Simulation summary

Compound & Space group & System & Theory & Lattice constant a [Å] & Lattice constant b [Å] & Lattice constant c [Å] & Density [g/cm³] & Mean distance to the nearest neighbour [Å] & Shortest distance from Te to its first shell of neighbours [Å] \\
\hline
Ti$_5$Te$_2$Se$_2$ & C2/m & -1.2% biaxial strain parallel to (100) & PBEsol & 13.78 & 3.497 & 9.434 & 6.462 & 2.609 & 2.750 \\